DFT results

[WC] Sc4Rh2CuZn(10-10) surface (R-3m), 6.6 Å thick: density of states N(E) averaged over approximately EF ± 0.2 eV = 0.803 states/eV per atom
[DFT (PBEsol)] TiAl (I41/amd), (001) surface, 10.9 Å film: surface formation energy = 1.83 J/m2
[r2SCAN meta-GGA] Ga3B5N4As4 (Cm), neutral Ga-on-As antisite defect (site 4 of 4), supercell of 32 atoms: density of states N(E) averaged over approximately EF ± 0.4 eV = 0.056 states/eV per atom
[PET-OMat-S (machine-learned potential)] AgGa2Se4 (I-4), Ge substituting for Ga (site 1 of 2), 1 of 10 replaced: substitutional energy = 0.07 eV
[HSE06 hybrid DFT] Ti3Ni, (001) film, about 8 Å thick: calculated electronic band gap = 0.00 eV
[r2SCAN meta-GGA] CrNi14Cu (P4/mmm), neutral Cr-on-Ni antisite defect (site 1 of 5), supercell size: 32 atoms, reference: pure elements (remark: doubtful): E_f = 0.23 eV
[DFT (PBEsol)] Ga6AlN7 (R3m), Si substituting for N (site 1 of 7), Si doping level: 4.76% (remark: doubtful: the moment doesn't fit the electron count, so bands are partly filled on this k-mesh): cell spin magnetic moment = 0.750 μB, highest spin magnetic moment among all atomic sites = 0.161 μB
[HSE06 hybrid DFT] Ni2CuAl4 (R-3m) (remark: doubtful: it includes the strain energy of another functional's geometry): ΔEf = -0.51 eV/atom
[optPBE-vdW] Fe3Ni4Pd (Cmmm): magnetization M = 1.36 Bohr magnetons per atom
[rev-vdW-DF2] MAX-phase Ti2GaN: density of states N(E) averaged over approximately EF ± 0.4 eV = 0.444 states/eV per atom
[r2SCAN meta-GGA] SrPbSn2O6 (I-42m): hole effective mass (harmonic mean over directions) = 1.429 mₑ
[DFT (PBEsol)] KHS (R3m), (11-20) surface, 12.3 Å film (remark: doubtful: this method may have relaxed the cell to another structure than the given one): E_vac − E_VBM = 4.84 eV
[DFT-LDA] Zr2Si(100) surface (I4/mmm), 9.7 Å thick (remark: doubtful: it includes the strain energy of another functional's geometry): surface formation energy = 2.25 J/m2
[HSE06 hybrid DFT] SrLaCuTe3(010) surface (P21/m), 4.4 Å thick: surface formation energy = 0.39 J/m2
[DFT (PBEsol)] Hf3ZrTiN5 (R3m), C substituting for N (site 2 of 5), 1 of 20 replaced: density of states N(E) averaged over approximately EF ± 0.4 eV = 0.318 states/eV per atom
[DFT (PBEsol)] Ca4Sn2N (I41/amd): ΔEf = -0.82 eV/atom
[HSE06 hybrid DFT] LaTl5Te4 (C2/m): calculated electronic band gap = 1.31 eV
[r2SCAN meta-GGA] ZrTaIr2 (P4/mmm), (110) surface, 8.4 Å film: work function Φ = 4.18 eV
[r2SCAN meta-GGA] D023 MgAg3 (I4/mmm), (100) surface, 6.1 Å film: density of states N(E) averaged over approximately EF ± 0.2 eV = 0.327 states/eV per atom
[v2-sregTM] La5Ru2Au (Fmmm): density of states N(E) averaged over approximately EF ± 0.4 eV = 0.946 states/eV per atom
[r2SCAN meta-GGA] Pb2CdSe3 (P-3m1), (10-10) surface, 14.6 Å film: surface formation energy = 0.39 J/m2
[DFT (PBEsol)] lambda-MnO2(001) surface, 6.0 Å thick (remark: not the ground state): work function Φ = 5.67 eV; vs measured: MnO2 (β, P42/mnm): work function = 5.38 eV (pyrolytic, high vacuum after heat treatment)
[r2SCAN meta-GGA] TaNb2MoC2 (P3m1), N substituting for C (next to 6 Nb), 1 of 8 replaced: substitutional energy = -0.98 eV
[r2SCAN meta-GGA] Ir8Pt(101) surface (I4/mmm), 3.5 Å thick: surface formation energy = 2.86 J/m2